First-principles data

Compound & System & Functional & Remark & Result \\
\hline
fluorinated α-Al2O3(0001), with 15.3 bridging F per nm², then modified (O replaced by 2 F: 4.4 per nm²) & recoil ejection of AlF from the surface, kick along the outward normal to the group AlF as a whole with ligands that it shared with its neighbours, which has 5 Al-F and 1 F-Al bonds to the surface and whose Al lies 1.17 Å below the highest atom, 1.37 nm² cell at 0 K, one trajectory after a recoil of 10.09 eV, the departing fragment being the kicked atoms with any ligands that hung on them, less any that have broken away & r²SCAN molecular dynamics & - & kinetic energy of the departing fragment along the normal (at 109.63 fs) 0.72 eV; kinetic energy of the departing fragment along the normal (at 137.94 fs) 0.57 eV; kinetic energy of the departing fragment along the normal (at 173.94 fs) 0.81 eV \\
a-InZnO (In:Zn = 1:5) & Zn atom (with a share of the trapped electrons; neighbours O at 1.97, 2.04 and 2.16 Å; nearest metal In at 2.61 Å; 3.68 Å from the defect) at an O vacancy holding one H (charge -1; as H on metal; the missing O was bonded to 2 In and 2 Zn; nearest metals Zn at 1.8 Å, In at 2.3 Å, In at 2.4 Å, Zn at 2.7 Å and Zn at 3.6 Å) & r²SCAN & a learned potential made the glass; it may ionize in a larger cell; metals trap two of the electrons, and in HSE06 such forms are almost never as stable as charge +1 & gain of s electrons in the atom's sphere (relative to the same atom without the defect) 0.08 \\